Cu2SiSe3 in Imm2, temperature: 600 by scattering in proportion to the density of states in r²SCAN with spin-orbit coupling -> thermopower of the undoped material at 600 K with DOS-proportional scattering -58 μV K⁻¹